Cd2Si2As3P (#5) by r²SCAN -> calculated band gap 1.38 eV
monoclinic InVO4 (C2/m) by r2SCAN+rVV10 -> calculated band gap 3.35 eV
Y5P4Se (#71) by r²SCAN -> calculated band gap 0.00 eV
CsY3O5 (#62) by HSE -> calculated band gap 5.45 eV
Ca23MgZr4O32 (#65) by r2SCAN0 -> calculated band gap 6.91 eV
Cu2ZrSe3 (#12) by r²SCAN -> calculated band gap 0.55 eV
Ag3TaSe4 (#215) by HSE -> calculated band gap 2.47 eV
Mg15Hf48FeN16 (#42), treated as non-magnetic by r²SCAN -> calculated band gap 0.00 eV
epsilon-VO(PO4) (#9) by an optimally tuned hybrid -> calculated band gap 4.25 eV
RbZnBr3 (#4) by r²SCAN -> calculated band gap 4.39 eV
Ti6Ga2O (#12), treated as non-magnetic by r²SCAN -> calculated band gap 0.00 eV
Ba(OH)2·3H2O (#62) by r²SCAN -> calculated band gap 5.46 eV
Cs24Pr8InSb15O48 (#156) by r²SCAN (remark: 4f levels left out) -> calculated band gap 2.63 eV
Sr23PbNb4O32 (Cm) by HSE -> calculated band gap 1.13 eV
KInO2 (#166) by r²SCAN -> calculated band gap 2.84 eV
SrLa2Se4 (I-42d) by G0W0 with spin-orbit coupling -> calculated band gap 3.06 eV